Calculated properties

- Ti2Pt2GaSb (space group No. 122), Sc on the Ti site, 1/8 substitution: PBEsol calculated largest E_g near the Fermi energy 0.715 eV, calculated gap between the highest occupied and lowest unoccupied levels 0.000 eV